Computed values

Compound; Case; Theory; Remark; Result
Cu in place of an interfacial Al atom in the NiAl(110)/Ru(0001) coincidence cell; A = 0.93 nm² per solute, coincidence lattice of 8:15 surface meshes, azimuthal rotation 30°, Ru strained by -0.2% and -2.2%; RPBE; "the same calculation in r2SCAN missed its lab check; an idealized interface, with no sites tried inside the Ru; the conductor would break within itself first"; Rice-Wang change in cleavage work per impurity atom (negative when embrittling), impurity left on the NiAl side of the cleaved interface 0.21 eV
interstitial C at the coincidence interface of Pnma NiSi(010) with Ta-terminated WC-type TaN(0001); A = 1.42 nm² per solute, coincidence lattice of 5:19 surface meshes, azimuthal rotation 7.4°, TaN strained by 3.5% and -3%; r2SCAN; "this method missed its lab check; an idealized interface, with no sites tried inside the TaN; the host has moments that may be an artifact; the conductor would break within itself first"; Rice-Wang change in cleavage work per impurity atom (negative when embrittling), impurity left on the NiSi side of the cleaved interface -0.08 eV
W on Ni sites at the coincidence-matched bcc Ta(110)/NiAl(110) interface; A = 0.70 nm² per solute, coincidence lattice of 2:3 surface meshes, azimuthal rotation 0°, Ta strained by 0.1% and 0.1%; r2SCAN; "this method missed its lab check; an idealized interface, with no sites tried inside the Ta; the conductor would break within itself first"; "Rice-Wang change in cleavage work per impurity atom (negative when embrittling), impurity left on the NiAl side of the cleaved interface 0.76 eV; ΔW_sep/A, solute on the NiAl fracture surface 0.18 J/m²"
Cu substituting for Si at the tetragonal WSi2(110)/Ta-terminated WC-type TaN(0001) coincidence interface; A = 0.71 nm² per solute, coincidence lattice of 4:9 surface meshes, azimuthal rotation 0.2°, TaN strained by 3.1% and 2.3%; PBEsol; "the same calculation in r2SCAN missed its lab check; an idealized interface, with no sites tried inside the TaN; the conductor would break within itself first"; Rice-Wang change in cleavage work per impurity atom (negative when embrittling), impurity left on the TaN side of the cleaved interface 1.03 eV
Ru at the W(001)/TiN(001) coincidence interface; A = 0.80 nm² per solute, coincidence lattice of 8:9 surface meshes, azimuthal rotation 45°, TiN strained by -0.2% and -0.2%; r2SCAN; "this method missed its lab check; an idealized interface, with no sites tried inside the TiN"; "Rice-Wang change in work of separation per solute atom, solute on the W fracture surface (negative if embrittling) -0.12 eV; work of separation with solute minus that without, per area (solute on the W side of the fracture) -0.02 J/m²"
interstitial F at the coincidence interface of tetragonal MoSi2(110) with N-terminated wurtzite AlN(000-1); A = 0.71 nm² per solute, coincidence lattice of 4:9 surface meshes, azimuthal rotation 0.1°, AlN strained by -2.8% and -3.1%; r2SCAN; "this method missed its lab check; an idealized interface, with no sites tried inside the AlN; a lower, rearranged form isn't counted; a lower, rearranged form on a fracture surface isn't counted; the conductor would break within itself first; the fracture surfaces are metastable; includes a transfer of charge that parted faces wouldn't have"; "Rice-Wang change in cleavage work per impurity atom (negative when embrittling), impurity left on the AlN side of the cleaved interface 0.55 eV; ΔW_sep/A, solute on the AlN fracture surface 0.12 J/m²"
N interstitial at the (211) twin boundary of C11b-type MoSi2; 1 solute atom per 0.85 nm²; PBEsol; not checked against measurements; Rice-Wang strengthening energy per solute atom (positive = strengthening, negative = embrittling), solute left at its as-cleaved site -1.42 eV
Zr at the coincidence-lattice interface between Rh(111) and Si-terminated 3C-SiC(111); A = 0.75 nm² per solute, coincidence lattice of 4:3 surface meshes, azimuthal rotation 30°, SiC strained by 0.7% and 0.7%; RPBE; "the same calculation in r2SCAN missed its lab check; an idealized interface, with no sites tried inside the SiC; the conductor would break within itself first; includes a transfer of charge that parted faces wouldn't have"; Rice-Wang change in cleavage work per impurity atom (negative when embrittling), impurity left on the SiC side of the cleaved interface 2.21 eV
Ru-doped Σ5 (210)[001] symmetric tilt grain boundary of bcc W; 1 solute atom per 0.90 nm²; r2SCAN; only its sign was checked against measurements; "Rice-Wang strengthening energy per solute atom (positive = strengthening, negative = embrittling), solute left at its as-cleaved site -0.31 eV; change in work of separation per area, solute retained at the site exposed by cleavage -0.06 J/m²"
interstitial N at the metastable form of the coincidence interface of Si-terminated NiSi2(111) with N-terminated TiN(111); one solute atom per 0.88 nm², matched at 7:12 surface cells, rotated by 10.9°, TiN strained by -2.8% and -2.8%; r2SCAN; "this method missed its lab check; an idealized interface, with no sites tried inside the TiN; the clean interface may be only metastable; the fracture surfaces are metastable; the conductor would break within itself first"; "Rice-Wang change in cleavage work per impurity atom (negative when embrittling), impurity left on the NiSi2 side of the cleaved interface -0.40 eV; ΔW_sep/A, solute on the NiSi2 fracture surface -0.07 J/m²"
C segregant at the coincidence interface between Cu(111) and β-Si3N4(0001); A = 0.50 nm² per solute, coincidence lattice of 9:1 surface meshes, azimuthal rotation 0°, Si3N4 strained by -0.3% and -0.3%; r2SCAN; "this method missed its lab check; an idealized interface, with no sites tried inside the Si3N4; the fracture surfaces are metastable; the conductor would break within itself first; holds only for this coverage, as the guest rebuilds the face; includes a transfer of charge that parted faces wouldn't have"; "Rice-Wang change in cleavage work per impurity atom (negative when embrittling), impurity left on the Si3N4 side of the cleaved interface -0.88 eV; ΔW_sep/A, solute on the Si3N4 fracture surface -0.28 J/m²"
Ag(O) Σ11 (113)/[1-10] symmetric tilt grain boundary, fcc Ag host with O at the boundary; 1 solute atom per 0.70 nm²; RPBE; only its sign in r2SCAN was checked against measurements; free-surface minus interface segregation energy per solute atom (Rice-Wang, negative = embrittling), with the most stable site on either fracture surface -0.44 eV
Zr at the Mo(110)/TiN(001) coincidence interface; A = 0.84 nm² per solute, coincidence lattice of 12:10 surface meshes, azimuthal rotation 26.2°, TiN strained by -1.9% and -4.1%; RPBE; "the same calculation in r2SCAN missed its lab check; an idealized interface, with no sites tried inside the TiN; the fracture surfaces are metastable"; Rice-Wang change in cleavage work per impurity atom (negative when embrittling), impurity left on the TiN side of the cleaved interface 3.75 eV
N solute at the fcc Rh Σ5 (001) twist grain boundary; 1 solute atom per 0.72 nm²; PBEsol; only its sign in r2SCAN was checked against measurements; Rice-Wang strengthening energy per solute atom (positive = strengthening, negative = embrittling), solute left at its as-cleaved site -0.70 eV
interstitial F at the RuAl(110)/Ti(0001) coincidence interface; A = 1.26 nm² per solute, coincidence lattice of 10:18 surface meshes, azimuthal rotation 5.3°, Ti strained by -2.2% and -4.2%; RPBE; "the same calculation in r2SCAN missed its lab check; an idealized interface, with no sites tried inside the Ti; a lower, rearranged form isn't counted; the conductor would break within itself first"; Rice-Wang change in cleavage work per impurity atom (negative when embrittling), impurity left on the RuAl side of the cleaved interface -0.67 eV
interstitial O at the Σ3 (111)[1-10] symmetric tilt grain boundary in RuAl with the CsCl structure; 1 solute atom per 0.62 nm²; r2SCAN; "not checked against measurements; the fracture surfaces are metastable; the host has moments that may be an artifact"; "free-surface minus interface segregation energy per solute atom (Rice-Wang, negative = embrittling), with the most stable site on either fracture surface -1.95 eV; change in ideal work of separation per area, solute in its most stable free-surface site on either side -0.51 J/m²; free surface segregation energy E_seg (bulk RuAl interstitial reference, solute in its lowest-energy site on either fracture surface, exothermic negative) -2.57 eV"
Sc-doped Σ5 (210)[001] symmetric tilt grain boundary of bcc Mo; 1 solute atom per 0.89 nm²; PBEsol; only its sign in r2SCAN was checked against measurements; free-surface minus interface segregation energy per solute atom (Rice-Wang, negative = embrittling), with the most stable site on either fracture surface -1.25 eV
W segregated at the Σ9 (114)[1-10] symmetric tilt grain boundary in fcc Ir; 1 solute atom per 1.25 nm²; r2SCAN; "only its sign was checked against measurements; the parted cell's thin grains changed as it relaxed"; "free-surface minus interface segregation energy per solute atom (Rice-Wang, negative = embrittling), with the most stable site on either fracture surface -0.07 eV; change in ideal work of separation per area, solute in its most stable free-surface site on either side -0.01 J/m²"
Zr at a Hf site in the (101) twin boundary of the monoclinic HfO2 polymorph; charge 0e, solute coverage 1/0.82 nm⁻²; r2SCAN; not checked against measurements; "free-surface minus interface segregation energy per solute atom (Rice-Wang, negative = embrittling), with the most stable site on either fracture surface -0.05 eV; change in ideal work of separation per area, solute in its most stable free-surface site on either side -0.01 J/m²; energy to transfer the solute from a substitutional site in bulk HfO2 to its most stable site on either fracture surface -0.10 eV"
Mn in place of Mo at the MoSi2(110) (tetragonal) / TiN(111) (N-terminated) coincidence interface; A = 0.71 nm² per solute, coincidence lattice of 4:9 surface meshes, azimuthal rotation 0.1°, TiN strained by 0.9% and 0.6%; RPBE; "the same calculation in r2SCAN missed its lab check; an idealized interface, with no sites tried inside the TiN; a lower, rearranged form isn't counted; the host has moments that may be an artifact; the fracture surfaces are metastable"; Rice-Wang change in cleavage work per impurity atom (negative when embrittling), impurity left on the MoSi2 side of the cleaved interface -0.54 eV
tantalum at the coincidence interface joining Cu(111) to a graphene bilayer; solute coverage of one atom per 0.66 nm², surface unit cells matched 12:13, relative rotation 16.1°, -1.5% and -1.5% strain on graphene; r2SCAN+rVV10; "the same calculation in r2SCAN missed its lab check; an idealized interface, with no sites tried inside the graphene"; "Rice-Wang change in work of separation per solute atom, solute on the Cu fracture surface (negative if embrittling) -0.01 eV; work of separation with solute minus that without, per area (solute on the Cu side of the fracture) 0.00 J/m²"
Ge_Al at the Σ3 (111)[1-10] STGB in CsCl-type NiAl; 1 solute atom per 0.57 nm²; r2SCAN; "not checked against measurements; the fracture surfaces are metastable"; "Rice-Wang strengthening energy per solute atom (positive = strengthening, negative = embrittling), solute left at its as-cleaved site -0.84 eV; change in work of separation per area, solute retained at the site exposed by cleavage -0.24 J/m²; ΔE_seg,surf vs substitutional site in bulk NiAl, as-cleaved solute position, negative if bound -1.16 eV"
Pd-segregated Cu(111)/wz-AlN(0001) coincidence interface, Al-terminated; A = 0.72 nm² per solute, coincidence lattice of 13:9 surface meshes, azimuthal rotation 13.9°, AlN strained by -2.2% and -2.2%; r2SCAN; "this method missed its lab check; an idealized interface, with no sites tried inside the AlN; the conductor would break within itself first; includes a transfer of charge that parted faces wouldn't have"; "Rice-Wang change in cleavage work per impurity atom (negative when embrittling), impurity left on the AlN side of the cleaved interface -0.56 eV; ΔW_sep/A, solute on the AlN fracture surface -0.12 J/m²"
Co substituting for Ni at the coincidence interface of NiAl(110) with Si-terminated 3C-SiC(111); A = 1.16 nm² per solute, coincidence lattice of 10:14 surface meshes, azimuthal rotation 10.9°, SiC strained by 1.4% and -0.6%; r2SCAN; "this method missed its lab check; an idealized interface, with no sites tried inside the SiC"; "Rice-Wang change in cleavage work per impurity atom (negative when embrittling), impurity left on the NiAl side of the cleaved interface 0.25 eV; ΔW_sep/A, solute on the NiAl fracture surface 0.03 J/m²"